Simulation summary

Formula, Symmetry, Case, Method, Remark, E_vac − E_CBM [eV], lab value
Mg4Se3Te, Cm, "(010) surface, 4.3 Å film", LDA, -, 3.30, -
(11-20) ordered Sc0.75Al0.25N surface, "R-3m, no. 166", film thickness 4.7 Å, HSE06, -, 2.88, -
WMoTe4, Pmma, "sheet, 2 layers", vdW-DF, -, 3.95, -
(10-10) AlIn2Ga3As6 surface, "P31m, no. 157", film thickness 6.1 Å, PBEsol, -, 4.44, -
(11-20) ordered Sn0.25Ge0.75 surface, "R3m, no. 160", "hydrogen-terminated film, 6.4 Å thick", revPBE+D3(BJ), -, 3.61, -
GeBi2Te4, R3m, "sheet, 1 layer", PBE, doubtful, 4.83, -
(010) In2GaAs2Sb surface, "Imm2, no. 44", film thickness 19.6 Å, PBE, -, 4.32, -
(10-10) wurtzite ZnS surface, -, film thickness 13.1 Å, r2SCAN, -, 3.42, "ZnS (cubic, F-43m): electron affinity = 3.9 eV (298 K)"
ordered In0.5Ga0.5Se, "P3m1, no. 156", "sheet, thickness of 3 layers", LDA, doubtful, 4.91, -
(010) Ba2LaTaO6 surface, "C2/m, no. 12", film thickness 9.1 Å, HSE06@PBE, -, 2.58, -
Y2Si2O7, -, "(110) film, about 11 Å thick, with sulfur in place of the outermost oxygen", PBE, -, 2.41, -
(001) LiSbS2 surface, "C2/c, no. 15", film thickness 5.5 Å, PBE+D3(BJ), -, 3.92, -